First-principles data

| Formula | Space group | Case | Theory | Result |
|---|---|---|---|---|
| C7H3IN4 | P21, monoclinic | pressure: 4.5 GPa | HSE06+D3(BJ) | calculated smallest valence-to-conduction band gap at the same k-point 3.136 eV |
| GeClBr | C2/m, monoclinic | - | rev-vdW-DF2 | CBM effective mass 0.44 m_e |